Computed values

Formula & Symmetry & System & Method & Remark & net spin moment [Bohr magnetons per atom] \\
\hline
FeRu7 & Fm-3m & on the lattice of TiRu7 & DFT-PBEsol & - & 0.2 \\
tetragonal Co3Mn2Pd2Ni & P-4m2 & - & DFT-PBEsol & - & 1.6 \\
MnIr2In4 & R-3m & - & DFT (r2SCAN) & not the ground state & 0.5 \\
Fe5Co2Pt & R3m & - & DFT (r2SCAN) & - & 2.3 \\